Crystal & Symmetry & Theory & Result \\
\hline
Cs3Tl2InCl6 & C2/m & r2SCAN+rVV10 shifted to the HSE06 gap & refractive index along c* at a wavelength of 589 nm 1.86; RI at 589 nm (along b) 1.87; refractive index at 589 nm for light polarized along a 1.87 \\
RbKBe2Cl6 & C2/c & r2SCAN+rVV10 shifted to the HSE06 gap & RI at 589 nm (25° from the c axis) 1.55; RI at 589 nm (along b) 1.59; n(589 nm) at 46° from the a axis 1.60 \\